* Al2InN3 (Cc): DFT (PBEsol) calculated lowest direct bandgap 2.036 eV
* MoV8Hf3 (Cm), neutral vacancy on the vanadium sublattice (site 2 of 4), 36-atom cell: DFT (PBEsol) (remark: doubtful: it relaxed to a cell whose proportions differ from the given one's by over 8%) DOS within ~0.4 eV of EF 1.482 states/eV per atom